DFT results

compound, case, method, remark, result
OH-terminated amorphous Ta2O5 (4.7 OH/nm²), "reaction O-H* + Ti(OiPr)4 → O-Ti(OiPr)3* + iPrOH (first ligand exchange), 1.27 nm² simulation cell", RPBE//r2SCAN+rVV10, r2SCAN+rVV10 missed its lab check on barriers; one patch of a glass that a learned potential made, "activation barrier (from the adsorbed state) 0.64 eV; transition-state energy (relative to the separated reactants) 0.69 eV; reverse barrier (from the adsorbed products) 0.40 eV; overall barrier (largest rise from any state to a later one, desorption included) 0.69 eV"
reaction CHCHCHO* + O* → CCHCHO* + OH* on the Cu(111) surface, -, RPBE//rev-vdW-DF2, -, activation barrier from the separately adsorbed reactants 1.02 eV